Calculated properties

Calculations on an O atom (bonded to 1 In and 3 Zn; 3.21 Å from the defect) at an O vacancy holding one H (charge -1; as H on metal; the missing O was bonded to 2 In and 1 Ga; nearest metals Zn at 1.7 Å, In at 2.0 Å, In at 2.5 Å, Zn at 3.0 Å and Ga at 3.5 Å) in amorphous InGaZnO4 (cooled at 270 K/ps) with r2SCAN (remark: not checked against measurements; a learned potential made the glass; it may ionize in a larger cell; metals trap two of the electrons, and in HSE06 such forms are almost never as stable as charge +1; without the cell's charged background, about 0.2 eV higher per unit of positive charge; with the core hole its sign may differ) yield an initial-state O 1s core-level shift (CLS) from the mean O binding energy in the defect-free film of -0.32 eV and a change in the atom's initial-state O 1s binding energy on introducing the defect of -0.27 eV. Calculations on an O atom (bonded to 3 In and 1 Ga; 2.25 Å from the defect) at interstitial H (charge -1; as H on metal; nearest metals In at 1.7 Å, In at 2.1 Å, In at 3.1 Å, Ga at 3.2 Å and Ga at 3.4 Å) in amorphous phase of In-Ga-Zn-O with 4:1:1 cation stoichiometry with r2SCAN (remark: not checked against measurements; a learned potential made the glass; usually not the lowest form at this charge; without the cell's charged background, about 0.2 eV higher per unit of positive charge; with the core hole its sign may differ) yield an initial-state O 1s core-level shift (CLS) from the mean O binding energy in the defect-free film of -0.29 eV and a change in the atom's initial-state O 1s binding energy on introducing the defect of -0.23 eV.